Calculated properties

Formula  Symmetry  Case  Method  Remark  Result
polar orthorhombic (Pca21) ZrO2 with Ba on 3.12% of the cation sites and W on 3.12% of the cation sites  -  cell and ions relaxed to zero stress, single Zr30BaWO64 SQS cell, single-domain state, 1 along the long axis, 3 along P measured from the fluorite phase  DFT (PBEsol)  not checked against measurements  elastic constant C11 305 GPa; elastic constant C22 350 GPa; elastic constant C33 328 GPa; elastic constant C23 124 GPa; elastic constant C13 93 GPa; elastic constant C12 126 GPa
zinc-blende Si0.5Ge0.5  #216  Cu_Si, an ordered alloy, charge -3, atom: Ge with 1 Cu at 2.29 Å and 3 Si at 2.39 Å, 2.3 Å from the defect  HSE06 ΔSCF on r2SCAN geometries  such values missed their lab check; one k-point can split like atoms by about 0.3 eV  core-level Ge 2p binding-energy shift (relative to the perfect crystal) -1.60 eV
Si3H8* → SiH3SiHSiH3* + H* step on IrSi(011) with Si termination, axes b < a < c, and 5.1 F per nm² preadsorbed  -  1.57 nm² surface supercell  RPBE//rev-vdW-DF2  a bond is so stretched that an adsorbate may be little more than its pieces; an adsorbed state may be short-lived; the saddle is mainly another motion than the bond's breaking  reverse activation barrier from the separately adsorbed products 1.61 eV
wurtzite ZnO  P63mc  Pd on Zn's site, charge +2, spin 1, about C3v symmetry, nucleus: O with 4 Zn at 1.94 to 1.98 Å, 4.97 Å from the atom with the most spin, mean of 6 alike  PBEsol on HSE06 geometries  -  isotropic ¹⁷O hyperfine coupling a -1.30 MHz; axial ¹⁷O hyperfine coupling b (A∥ = a + 2b) -1.55 MHz; quadrupole coupling eQVzz/h of ¹⁷O -0.42 MHz; net spin on the atom (in its Voronoi cell) 0.018 electrons
Ni2Al3  #164  D5_13, shear on the (10-11) plane in the [-12-10] direction, remaining stresses relaxed to zero  r2SCAN meta-GGA  the indices depend on the axes' setting, which may be turned 180° about c from the usual one  true shear stress (at 21% shear strain) 16.5 GPa; true shear stress (at 24.5% shear strain) 17.6 GPa; true shear stress (at 28% shear strain) 17.8 GPa; true shear stress (at 29.8% shear strain) 17.5 GPa; true shear stress (at 31.5% shear strain) 16.3 GPa
first saddle point on the aqueous acid-hydrolysis path with H3O⁺ for Si-O bond cleavage in the SiO2 model cluster Si(OH)3-OSiH3  -  4 further explicit waters, etchant at 1 mol/L, associative path; at this point: Si-O forms  ωB97M-V/SMD//B3LYP-D4  -  Si-O Wiberg bond order (bond to the leaving group) 0.66; intrinsic atomic orbital charge on the central Si 1.91 e; intrinsic atomic orbital charge on the leaving O -1.03 e; Si-O Wiberg bond order (forming bond) 0.20
Sr-substituted polar orthorhombic Hf0.5Zr0.5O2 with Sr on 3.12% of cation sites, having compensating vacancies on 1.56% and uncompensated vacancies on 1.56% of its O sites  -  0 GPa, Zr16Hf15SrO62 quasirandom supercell, single configuration  r2SCAN meta-GGA  not checked against measurements  theoretical band gap (counting any defect levels) 1.66 eV
one Sr atom on suspended single-layer 1T-PtS2 with a closest-spaced pair of V_S, one per face  -  -  rev-vdW-DF2 on r2SCAN+rVV10 geometries  the same calculation in r2SCAN+rVV10 missed its lab check; the empty opening is metastable  binding energy (at its deepest site, against the free atom, positive if bound) 4.64 eV; energy relative to the free atom (at the transition state for passing through) -2.13 eV; energy relative to an adatom on the pristine sheet (at its deepest site) -2.15 eV; energy relative to an adatom on the pristine sheet (at the transition state for passing through) 0.37 eV
reaction Ir(EtCp)(chd)* + O* → Ir(chd)* + cyclo[C(CH2CH3)(O)CHCHCHCH]* on Ir(111) precovered with 5.0 O per nm²  -  1.61 nm² cell, chd: 1,3-cyclohexadiene  harmonic transition-state theory on rev-vdW-DF2  this method missed its lab check on clean surfaces' barriers; an adsorbed state may be short-lived; the path may rise further; only an estimate, as no saddle converged; may be too fast, as any rise to the separated fragments isn't counted  log10 of the forward rate constant in s⁻¹ (200 °C, per site at unit coverages) 0.6; log10 of the forward rate constant in s⁻¹ (300 °C, per site at unit coverages) 2.5; log10 of the forward rate constant in s⁻¹ (400 °C, per site at unit coverages) 3.9
polar orthorhombic (Pca21) HfO2 with Mg on 3.12% of the cation sites and Nb on 6.25% of the cation sites  -  cell and ions relaxed to zero stress, single Hf29Nb2MgO64 SQS cell, single-domain state, 1 along the long axis, 3 along P measured from the fluorite phase  r2SCAN+rVV10  not checked against measurements  elastic constant C11 393 GPa; elastic constant C22 408 GPa; elastic constant C33 398 GPa; elastic constant C23 130 GPa; elastic constant C13 111 GPa; elastic constant C12 149 GPa
diamond cubic Si  #227  Sn_Si-Au_Si pair, charge +1, spin 1, about C3v symmetry, nucleus: Si with 4 Si at 2.35 to 2.36 Å, 5.94 Å from the atom with the most spin, mean of 6 alike  HSE06 hybrid DFT  the ground state is unsure; the isotropic part lacks core polarization  principal ²⁹Si hyperfine value (smallest in size) -5.20 MHz; principal ²⁹Si hyperfine value (middle in size) -5.42 MHz; principal ²⁹Si hyperfine value (largest in size) -12.1 MHz
polar orthorhombic (Pca21) ZrO2 with Mg on 6.25% of the cation sites and Ta on 12.5% of the cation sites  -  0 GPa, Zr26Ta4Mg2O64 quasirandom supercell, single configuration  DFT (PBEsol)  not checked against measurements  Hill bulk modulus 193 GPa; Hill shear modulus 98 GPa
bare Al(111)  -  band of the skeletal bend at CH bonded to two C (mixed with the bend of CH bonded to two C; the higher in wavenumber of 2 such; one mode per cell) at the reacting site after the step RuCp2 → Ru(C5H5)* + C5H5*, 1.1 nm² cell  r2SCAN+rVV10  the product may have lower forms  share of the named motion in the band 50 %
BN  #216  Al_i, net charge +1 e  PBEsol (partly with r2SCAN force constants) + T-matrix  not checked against measurements; the defect's scattering is probably a little low; a charged defect's resonance can depend on the cell's size; from a small supercell, whose images affect the defect strongly  lowest resonant phonon-scattering frequency (sharp or broad, from the scattering phase shifts) 5.3 THz
an O vacancy in amorphous In-Hf oxide (In:Hf = 5:1)  -  -  HSE06 (relaxed in HSE06)  a learned potential made the glass; not checked against measurements; the RPA puts such levels lower in energy; leaves out sites that trap nothing; some of its traps are shallow in r2SCAN, and may ionise in a larger cell  standard deviation over sites of the transition level (+2/0) 0.34 eV; standard deviation over sites of the transition level (+2/0, after any downhill hop at each charge) 0.33 eV
wurtzite Zn0.67Mg0.33O:Si with 4.17% cation-site substitution and 4.17% of cation sites vacant for charge compensation  -  zero stress, one Zn28Mg16Si2O48 SQS supercell, coherent switching path through the planar layered-hexagonal structure  r2SCAN+rVV10  -  volume per cation site (at the transition state) 22.25 Å³; c/a ratio (at the transition state) 1.362; theoretical band gap (at the transition state) 1.92 eV
hexagonal La2O3  P-3m1  N on O's site next to Sr on La's site, charge +3, spin 1/2, on the O site with 4 La at a mean 2.39 Å, about C1 symmetry, nucleus: O with 1 N at 1.35 Å, 1 Sr at 2.45 Å and 3 La at 2.52 to 3.26 Å, 1.35 Å from the atom with the most spin, mean of 2 alike  PBEsol on HSE06 geometries  -  isotropic ¹⁷O hyperfine coupling a -9.74 MHz; axial ¹⁷O hyperfine coupling b (A∥ = a + 2b) -33.2 MHz; quadrupole coupling eQVzz/h of ¹⁷O -11.3 MHz; net spin on the atom (in its Voronoi cell) 0.197 electrons
amorphous Ga-Zn oxide (Ga:Zn = 5:1)  -  O atom (of a hydroxyl; neighbours Ga at 1.87 Å (which has 5 O), Ga at 1.94 Å (5 O); H at 0.994 Å; 0.99 Å from the defect) at interstitial H (charge +1; as a hydroxyl; nearest metals Ga at 2.4 Å, Ga at 2.4 Å, Ga at 2.6 Å, Zn at 2.7 Å and Zn at 3.1 Å)  HSE06 ΔSCF on r2SCAN geometries  a learned potential made the glass; without the cell's charged background, about 0.2 eV higher per unit of positive charge  core-level O 1s binding-energy shift (relative to its element's mean in the defect-free film) 1.11 eV
Ir self-diffusion along the coincidence interface of Ir(111) with bcc Ta(110)  -  matched at 6:5 surface cells, rotated by 19.5°, Ta strained by 0.8% and -1.3%  RPBE  the same calculation in r2SCAN missed its lab check; an idealized interface; metastable, as the host can rebuild around the defect  formation energy of the Ir vacancy 1.36 eV
NiSi2  #225  H_i, other low-energy H site, coordination shell 1 Ni + 2 Si, distance to nearest ideal Si position 1.39 Å  r2SCAN+rVV10 on rescaled r2SCAN geometries  not checked against measurements  relative energy (above r2SCAN's most stable site, which has H next to 8 Si and 6 Ni; without zero-point energy) 0.22 eV
W adatom on Ti(0001)  -  -  transition-state theory on r2SCAN+rVV10 with PBEsol's prefactor  this method missed its lab check on barriers; functionals disagree on its spin  rate per path of hopping in the easiest direction (25 °C) 4.2e+10 s⁻¹
4H-SiC(0001), with one OH on each top Si atom  -  ordered monolayer of the silanetriol C7H10O3Si (O-H* + R-Si(OH)3 → O-Si(OH)2R* + H2O, R = benzyl), 4.07 molecules per nm², 2 per cell  rev-vdW-DF2  this kind of calculation missed its lab check; on the hexagonally stacked one of this polytype's two terraces; the silanes aren't cross-linked  monolayer thickness (from the uncoated surface's top atom to the molecules', not counting H) 6.9 Å
C-type Y2O3  -  H_i-Va_O pair, net charge +1 e  r2SCAN meta-GGA  such values missed their lab check; the H fills the vacancy  initial-state O 1s binding-energy shift from the perfect crystal (one atom 4.6 Å from the defect's centre) 0.41 eV
hydroxylated monoclinic HfO2(001), with 7.6 bridging OH per nm², after adding 7.6 HF per nm²  -  one impact of a neutral 50 eV Ar atom, incident along the normal, aimed at a point 0.1 Å from the highest Hf atom, on a line that passes 0.70 Å from F at the top and 1.99 Å from H at the top, slab at 0 K, at the moment of the greatest force on the projectile  r2SCAN+rVV10 on r2SCAN geometries  not checked against measurements; one trajectory, not a mean  potential energy (relative to the slab at rest and the projectile far away) 13.76 eV